With B3LYP-D4/C-PCM with 12 explicit outer waters, we obtain for the [Zr(H$_{3}$SiO$_{4}$)$_{2}$(OH)$_{3}$(H$_{2}$O)]⁻ anion in water (octahedral, singlet, ligand bound by 2 O, protonated at O ×6; ligand, in any protonation state: silicate) a mean bond length from Zr to the ligand's O of 2.091 Å, a mean bond length from Zr to hydroxide of 2.085 Å, a mean bond length from Zr to water of 2.363 Å, a number of hydrogen bonds donated to the outer waters of 7 and a number of hydrogen bonds accepted from the outer waters of 9.